Calculated properties

| crystal | space group | method | result |
|---|---|---|---|
| GaAsSeS3 | #1 | r2SCAN+rVV10 | abs(C_Q) for As 10.9 MHz; frequency of the uppermost As NQR line 5.57 MHz; electric field gradient V_zz at Se 47.0 ×10²¹ V/m²; (V_xx − V_yy)/V_zz at the Se site 0.88 |
| FeYSb2 | #129 | DFT (r2SCAN) | average Y Bader charge 1.66 e; average Fe Bader charge 0.24 e; average Sb Bader charge -0.95 e |
| W4MgO12 | #1 | hybrid DFT (HSE06) | calculated VBM–CBM gap 0.54 eV |
| Ir5Ru3 | #119 | DFT (r2SCAN) | density of states at the Fermi level with spin-orbit coupling 0.90 per eV per atom; cohesive energy including spin-orbit coupling 6.32 eV atom⁻¹ |
| C4H6AgN3 | I-42d | r2SCAN+rVV10 | hydrogen 1s occupation number per atom 0.6; occupied H 1s band centre relative to the VBM -5.88 eV |
| Al14GaZn | #38 | DFT (r2SCAN) | stiffness matrix element C11 139 GPa; stiffness matrix element C12 61.1 GPa; stiffness matrix element C13 60.7 GPa; stiffness matrix element C22 145 GPa; stiffness matrix element C23 66.1 GPa; stiffness matrix element C33 141 GPa |
| CsRb2Te2 | Cmcm | r2SCAN+rVV10 | atomic volume 48.2 Å³/atom |
| NiSmP | #194 | DFT (r2SCAN) | average interband ε₂ between 800 and 2500 nm 19 |
| Ru12Sc2Si7 | #174 | DFT (r2SCAN) | avg. Bader vol. (Sc) 11.3 Å^3; avg. Bader vol. (Ru) 16.8 Å^3; avg. Bader vol. (Si) 11.0 Å^3 |
| V2Y2O7 | #2 | r2SCAN+U | stiffness matrix element C45 -11.4 GPa; stiffness matrix element C46 -0.5 GPa; stiffness matrix element C56 -1.8 GPa |
| CaY2CSb | P4/mmm | DFT (r2SCAN) | yttrium 4d occupation number per atom 2.1; carbon 2p occupation number per atom 3.6; centroid of the occupied C 2p PDOS (E_F = 0) -2.35 eV; antimony 5s occupation number per atom 1.6; centroid of the occupied Sb 5s PDOS (E_F = 0) -10.14 eV; antimony 5p occupation number per atom 4.1 |
| Rb2CsBO3 | #59 | DFT (r2SCAN) | hole effective mass along the a axis 8.6 m0; hole effective mass along b 16 m0; hole effective mass along c 18 m0 |
| C5H12N8O8 | I-4 | r2SCAN+rVV10 | calculated minimum direct band gap 4.15 eV |
| Ga3Co2Y2 | #12 | DFT (r2SCAN) | logarithmic derivative of the magnetic moment with respect to volume 5.59; bulk modulus B 87.4 GPa |
| C9H8Br2O | #14 | r2SCAN+rVV10 | bromine 4p occupation number per atom 5.1; occupied Br 4p band centre relative to the VBM -2.00 eV |
| SrSnO3 | C2/m | DFT (r2SCAN) | hole mass 3° off the ab-plane normal 1.1 m0; hole effective mass along b 6.5 m0; m_h* (3° from a) 6.7 m0 |
| GaTa2V2Se8 | Imm2 | DFT (r2SCAN) | electric field gradient V_zz at Ga -1.55 ×10²¹ V/m²; (V_xx − V_yy)/V_zz at the Ga site 0.75; abs(C_Q) for Ga 6.39 MHz; frequency of the uppermost Ga NQR line 3.48 MHz; electric field gradient V_zz at Ta 5.66 ×10²¹ V/m²; (V_xx − V_yy)/V_zz at the Ta site 0.77 |
| Ga2Ca3O6 | #139 | DFT (r2SCAN) | electron DOS effective mass 0.47 m0; effective density of states for electrons at T = 300 K 8e+18 cm^-3; energy difference between the first and second conduction bands 1.74 eV; hole mass 1.2 m0; hole DOS mass m_dh 2.3 m0; effective density of states at the valence band edge at 300 K 8.5e+19 cm^-3 |
| Rb2SmPuTe4 | P2/m | r2SCAN+rVV10 | electron effective mass m_e* along the b direction 5.6 m0; conduction-band effective mass at 2° from the a axis 14 m0 |
| RaCmCl5 | C2/c | r2SCAN+rVV10 | electron DOS effective mass 18 m0; effective density of states for electrons at T = 300 K 2e+21 cm^-3; energy offset of the next same-spin conduction band 0.00 eV; exchange splitting between the conduction band minima of the two spin channels 0.84 eV; hole mass 1.7 m0; hole DOS mass m_dh 1.2 m0 |
| CaCrIrO6 | P-31c | r2SCAN shifted to the HSE06 gap | refractive index at 589 nm (E ⊥ c) 2.19; n_c(589 nm) 2.66 |
| Ga3Rh2Y | #63 | DFT (r2SCAN) | Im ε_inter at ħω = 3 eV 10; Im ε_inter at ħω = 5 eV 9.1 |
| AlFeV6 | #200 | r2SCAN + spin-orbit coupling | magnetic polarization J (spin only) 0.07 T |
| Al2Cu5Pt | #55 | DFT (r2SCAN) | electric field gradient V_zz at Al 0.98 ×10²¹ V/m²; (V_xx − V_yy)/V_zz at the Al site 0.44; abs(C_Q) for Al 3.49 MHz; frequency of the uppermost Al NQR line 1.01 MHz |